Calculated properties

Calculations on NiCu$_{3}$Ru$_{5}$ (Imm2) with WC (remark: doubtful: it includes the strain energy of another functional's geometry) yield an enthalpy of mixing ΔH$_{mix}$ from the I4/mmm end members NiCu$_{8}$ and NiRu$_{8}$ of 129.4 meV/atom.